Calculated properties

Pd2In3 (P-3m1), +1% uniaxial strain along [11-20] / hybrid DFT (HSE06) / volume 20.1 Å³ per atom